When tetragonal Sc4BiSb3S4 (I4mm) is calculated with DFT (PBEsol) (remark: without LO-TO splitting), the ω_max(Γ) is 312 cm-1.

We ran SOGGA on L12 TiCo3 (biaxial ε_∥ = +0.75%, (001) plane) (remark: without LO-TO splitting) and found that its ω_max(Γ) is 303 cm-1.

We ran MACE-MPA-0 (machine-learned potential) on tetragonal intermetallic Sc3ZnAl2 (P4/mmm) (+3% (110) biaxial strain, out-of-plane dimension fixed) (remark: without LO-TO splitting) and found that its ω_max(Γ) is 257 cm-1.

We ran MACE-MPA-0 (machine-learned potential) on tetragonal intermetallic Hf2TaAl (P4/mmm) (remark: without LO-TO splitting) and found that its ω_max(Γ) is 242 cm-1.